DFT results

At the SCAN+rVV10 level, Ba3ZnCdSb4 [Cm] shows a ΔE_mix vs. C2/m Ba3Zn2Sb4 and C2/m Ba3Cd2Sb4 of 6.422 meV/atom.